Calculated properties

At the HSE06 level, a (100)-oriented surface of CaCu2Zn2 (space group I4/mmm) (4.1 Å film) shows a work function Φ of 3.48 eV.